DFT results

amorphous InGaZnO4 quenched at 3 K/ps, O atom (bonded to 3 In and 1 Ga at 1.89 to 2.28 Å), melt-quench model no. 2, without defects by LAK on r2SCAN geometries (remark: such values missed their lab check; a learned potential made the glass) => ¹⁷O quadrupole coupling C_Q (eQV_zz/h) -2.43 MHz
amorphous indium gallium zinc oxide with an atomic ratio of In:Ga:Zn = 1:1:2, O atom (bonded to 2 In and 1 Ga at 1.83 to 2.21 Å), melt-quench model no. 6, without defects by HSE06 on r2SCAN geometries (remark: such values missed their lab check; a learned potential made the glass) => ¹⁷O quadrupole coupling C_Q (eQV_zz/h) 5.90 MHz
amorphous indium gallium zinc oxide with an atomic ratio of In:Ga:Zn = 1:3:6, O atom (of a hydroxyl; neighbours Zn at 2.04 Å (which has 5 O), Zn at 2.05 Å (4 O), Ga at 2.11 Å (5 O); H at 0.974 Å; 0.97 Å from the defect) at interstitial H (charge -1; as a hydroxyl; nearest metals Zn at 2.5 Å, Zn at 2.6 Å, Zn at 2.7 Å, Ga at 2.8 Å and Ga at 2.8 Å) by DFT-r2SCAN (remark: such values missed their lab check; a learned potential made the glass; metals trap two of the electrons, and in HSE06 such forms are almost never as stable as charge +1) => ¹⁷O quadrupole coupling C_Q (eQV_zz/h) -5.90 MHz, EFG tensor asymmetry 0.40
amorphous indium gallium zinc oxide with an atomic ratio of In:Ga:Zn = 1:4:1, O atom (bonded to 3 Ga at 1.85 to 1.92 Å), melt-quench model no. 1, without defects by HSE06 on r2SCAN geometries (remark: such values missed their lab check; a learned potential made the glass) => ¹⁷O quadrupole coupling C_Q (eQV_zz/h) 6.03 MHz
a-In-Zn-O (cation ratio In:Zn = 5:1), O atom (bonded to 3 In; 3.16 Å from the defect) at an O vacancy (charge 0; the missing O was bonded to 3 In; nearest metals In at 1.9 Å, In at 2.5 Å, In at 2.5 Å, In at 3.1 Å and In at 3.3 Å) by DFT-r2SCAN (remark: such values missed their lab check; a learned potential made the glass; it may ionize in a larger cell) => ¹⁷O quadrupole coupling C_Q (eQV_zz/h) 3.96 MHz, EFG tensor asymmetry 0.54
amorphous In-Zn oxide (In:Zn = 1:3), O atom (bonded to 1 In and 3 Zn; 3.20 Å from the defect) at an O vacancy (charge 0; the missing O was bonded to 2 In and 2 Zn; nearest metals Zn at 1.6 Å, Zn at 1.8 Å, In at 1.9 Å, In at 2.8 Å and Zn at 2.9 Å) by HSE06 on r2SCAN geometries (remark: such values missed their lab check; a learned potential made the glass) => ¹⁷O quadrupole coupling C_Q (eQV_zz/h) -2.17 MHz
amorphous In-Ga-Zn oxide (In:Ga:Zn = 5:1:6), O atom (bonded to 1 In, 1 Ga and 1 Zn; 2.93 Å from the defect) at interstitial H (charge -1; as H on metal; nearest metals Zn at 1.6 Å, Zn at 1.7 Å, In at 2.7 Å, In at 3.4 Å and Ga at 3.6 Å) by HSE06 on r2SCAN geometries (remark: such values missed their lab check; a learned potential made the glass; usually not the lowest form at this charge; includes a lasting rearrangement of the glass) => ¹⁷O quadrupole coupling C_Q (eQV_zz/h) 4.54 MHz
amorphous In-Ga oxide (In:Ga = 1:5), O atom (bonded to 1 In and 2 Ga; to 1 In and 3 Ga without the defect; 2.19 Å from the defect) at an O vacancy (charge +2; the missing O was bonded to 1 In and 2 Ga; nearest metals Ga at 2.0 Å, In at 2.4 Å, Ga at 2.5 Å, Ga at 3.4 Å and Ga at 3.7 Å) by DFT-r2SCAN (remark: such values missed their lab check; a learned potential made the glass; the structure isn't a minimum in HSE06; includes a lasting rearrangement of the glass) => ¹⁷O quadrupole coupling C_Q (eQV_zz/h) 4.57 MHz, EFG tensor asymmetry 0.72
amorphous indium gallium zinc oxide with an atomic ratio of In:Ga:Zn = 3:2:1, O atom (bonded to 2 In and 2 Ga; 2.64 Å from the defect) at interstitial H (charge -1; as a hydroxyl; nearest metals Zn at 2.3 Å, Ga at 2.5 Å, In at 2.7 Å, In at 2.7 Å and In at 2.7 Å) by HSE06 on r2SCAN geometries (remark: such values missed their lab check; a learned potential made the glass; it may ionize in a larger cell; metals trap two of the electrons, and in HSE06 such forms are almost never as stable as charge +1; includes a lasting rearrangement of the glass; the sign means little, as η is near 1) => ¹⁷O quadrupole coupling C_Q (eQV_zz/h) -2.83 MHz
a-In-Zn-O (cation ratio In:Zn = 1:5), O atom (bonded to 4 Zn; 3.19 Å from the defect) at interstitial H (charge +1; as a hydroxyl; nearest metals Zn at 2.5 Å, Zn at 2.5 Å, Zn at 2.6 Å, Zn at 2.7 Å and Zn at 2.8 Å) by LAK on r2SCAN geometries (remark: such values missed their lab check; a learned potential made the glass; includes a lasting rearrangement of the glass) => ¹⁷O quadrupole coupling C_Q (eQV_zz/h) 3.17 MHz
a-In-Zn-O (cation ratio In:Zn = 2:1), O atom (bonded to 3 In and 1 Zn; to 2 In and 2 Zn without the defect; 2.85 Å from the defect) at an O vacancy holding two H (charge 0; as two H on metals; the missing O was bonded to 2 In and 2 Zn; nearest metals In at 2.1 Å, Zn at 2.2 Å, Zn at 2.3 Å, In at 2.3 Å and Zn at 3.3 Å) by LAK on r2SCAN geometries (remark: such values missed their lab check; a learned potential made the glass) => ¹⁷O quadrupole coupling C_Q (eQV_zz/h) 2.94 MHz
a-In-Ga-O (cation ratio In:Ga = 2:1), O atom (bonded to 2 In and 1 Ga at 1.85 to 2.25 Å), melt-quench model no. 2, without defects by r2SCAN with semicore states (remark: such values missed their lab check; a learned potential made the glass) => ¹⁷O quadrupole coupling C_Q (eQV_zz/h) -2.42 MHz
amorphous indium gallium zinc oxide with an atomic ratio of In:Ga:Zn = 2:2:1, O atom (bonded to 2 In and 2 Zn; 3.75 Å from the defect) at interstitial H (charge +1; as a hydroxyl; nearest metals Ga at 2.3 Å, Ga at 2.3 Å, Zn at 2.4 Å, Zn at 2.5 Å and In at 2.6 Å) by DFT-r2SCAN (remark: such values missed their lab check; a learned potential made the glass; includes a lasting rearrangement of the glass) => ¹⁷O quadrupole coupling C_Q (eQV_zz/h) 3.74 MHz, EFG tensor asymmetry 0.54
a-Ga-Zn-O (cation ratio Ga:Zn = 1:1), O atom (bonded to 1 Ga and 2 Zn; 2.97 Å from the defect) (the higher in coupling of 2 such) at an O vacancy holding one H (charge +1; as H on metal; the missing O was bonded to 2 Ga and 2 Zn; nearest metals Zn at 1.8 Å, Zn at 2.0 Å, Ga at 2.5 Å, Zn at 3.0 Å and Ga at 3.0 Å) by LAK on r2SCAN geometries (remark: such values missed their lab check; a learned potential made the glass) => ¹⁷O quadrupole coupling C_Q (eQV_zz/h) 5.21 MHz
amorphous indium gallium zinc oxide with an atomic ratio of In:Ga:Zn = 3:1:2, O atom (bonded to 1 Ga and 3 Zn; 3.49 Å from the defect) at interstitial H (charge -1; as a hydroxyl; nearest metals Zn at 2.2 Å, In at 2.5 Å, In at 2.7 Å, Ga at 3.3 Å and Ga at 3.3 Å) by HSE06 on r2SCAN geometries (remark: such values missed their lab check; a learned potential made the glass; the structure isn't a minimum in HSE06; it may ionize in a larger cell; metals trap two of the electrons, and in HSE06 such forms are almost never as stable as charge +1; includes a lasting rearrangement of the glass) => ¹⁷O quadrupole coupling C_Q (eQV_zz/h) 3.51 MHz
a-Ga-Zn-O (cation ratio Ga:Zn = 1:2), O atom (bonded to 4 Zn at 1.93 to 2.22 Å), melt-quench model no. 1, without defects by LAK on r2SCAN geometries (remark: such values missed their lab check; a learned potential made the glass) => ¹⁷O quadrupole coupling C_Q (eQV_zz/h) 3.03 MHz
a-In-Zn-O (cation ratio In:Zn = 1:1), O atom (bonded to 1 In and 3 Zn; 3.14 Å from the defect) at an O vacancy holding two H (charge +2; as one H on metal and a hydroxyl; the missing O was bonded to 4 In; nearest metals In at 1.9 Å, In at 2.2 Å, In at 2.3 Å, In at 2.3 Å and Zn at 3.5 Å) by DFT-r2SCAN (remark: such values missed their lab check; a learned potential made the glass) => ¹⁷O quadrupole coupling C_Q (eQV_zz/h) -1.53 MHz, EFG tensor asymmetry 0.59
a-In-Ga-O (cation ratio In:Ga = 3:1), O atom (bonded to 3 In; 3.78 Å from the defect) at interstitial H (charge +1; as a hydroxyl; nearest metals In at 2.6 Å, In at 2.6 Å, Ga at 2.8 Å, In at 2.8 Å and In at 3.2 Å) by HSE06 on r2SCAN geometries (remark: such values missed their lab check; a learned potential made the glass; includes a lasting rearrangement of the glass) => ¹⁷O quadrupole coupling C_Q (eQV_zz/h) -3.83 MHz
amorphous In-Ga-Zn oxide (In:Ga:Zn = 1:1:4), O atom (bonded to 1 In and 3 Zn; 2.98 Å from the defect) at an O vacancy (charge +2; the missing O was bonded to 4 Zn; nearest metals Zn at 2.0 Å, Zn at 2.1 Å, Zn at 2.2 Å, Zn at 2.8 Å and Zn at 3.3 Å) by LAK on r2SCAN geometries (remark: such values missed their lab check; a learned potential made the glass) => ¹⁷O quadrupole coupling C_Q (eQV_zz/h) 2.63 MHz
amorphous In-Ga-Zn oxide (In:Ga:Zn = 5:1:3), O atom (bonded to 2 In, 1 Ga and 1 Zn at 1.87 to 2.43 Å), defect-free, quenched sample 2 by HSE06 on r2SCAN geometries (remark: such values missed their lab check; a learned potential made the glass) => ¹⁷O quadrupole coupling C_Q (eQV_zz/h) 2.08 MHz
amorphous indium gallium zinc oxide with an atomic ratio of In:Ga:Zn = 4:1:1, O atom (of a hydroxyl; neighbours In at 2.20 Å (which has 6 O), Zn at 2.23 Å (4 O), In at 2.33 Å (6 O); H at 0.974 Å; 0.97 Å from the defect) at interstitial H (charge +1; as a hydroxyl; nearest metals In at 2.6 Å, Zn at 2.6 Å, In at 2.7 Å, In at 2.8 Å and Ga at 3.2 Å) by DFT-r2SCAN (remark: such values missed their lab check; a learned potential made the glass) => ¹⁷O quadrupole coupling C_Q (eQV_zz/h) -5.87 MHz, EFG tensor asymmetry 0.20
amorphous indium gallium zinc oxide with an atomic ratio of In:Ga:Zn = 1:3:2, O atom (bonded to 2 Ga and 1 Zn; 2.67 Å from the defect) at an O vacancy holding one H (charge -1; as H on metal; the missing O was bonded to 1 In and 2 Ga; nearest metals Ga at 1.8 Å, Ga at 2.0 Å, Ga at 2.8 Å, In at 3.0 Å and Zn at 3.3 Å) by LAK on r2SCAN geometries (remark: such values missed their lab check; a learned potential made the glass; metals trap two of the electrons, and in HSE06 such forms are almost never as stable as charge +1; includes a lasting rearrangement of the glass) => ¹⁷O quadrupole coupling C_Q (eQV_zz/h) 5.46 MHz
amorphous In-Ga oxide (In:Ga = 1:1), O atom (neighbours In at 2.16 Å (which has 6 O), In at 2.16 Å (6 O), In at 2.22 Å (5 O), In at 2.32 Å (4 O); 3.7 Å from the defect) at an O vacancy (charge 0; the missing O was bonded to 4 In; nearest metals In at 1.7 Å, In at 2.1 Å, In at 2.5 Å, In at 2.6 Å and Ga at 3.8 Å) by HSE06 on r2SCAN geometries (remark: such values missed their lab check; a learned potential made the glass; includes a lasting rearrangement of the glass) => ¹⁷O quadrupole coupling C_Q (eQV_zz/h) 1.62 MHz, EFG tensor asymmetry 0.83
amorphous indium gallium zinc oxide with an atomic ratio of In:Ga:Zn = 2:1:2, O atom (bonded to 1 Ga and 2 Zn; 4.00 Å from the defect) at an O vacancy (charge +2; the missing O was bonded to 3 In; nearest metals In at 2.2 Å, In at 2.9 Å, In at 3.0 Å, Zn at 3.1 Å and Ga at 3.6 Å) by LAK on r2SCAN geometries (remark: such values missed their lab check; a learned potential made the glass) => ¹⁷O quadrupole coupling C_Q (eQV_zz/h) 4.55 MHz